Computed values

* DyPtSb (F-43m): SCAN+rVV10 electronic density of states near the Fermi level (within about 0.4 eV) 1.455 states/eV per atom, spin polarization around the Fermi energy -91.66 %, maximum spin magnetic moment on a single atom 4.822 μB